crystal & space group & method & remark & energy of mixing from MgLa4Ag2Zn and MgLa4Ag2Cu in the R-3m structure [meV/atom] \\
\hline
Mg$_2$La$_8$Ag$_4$ZnCu & P2/m & SG4 & doubtful: it includes the strain energy of another functional's geometry & -2.456 \\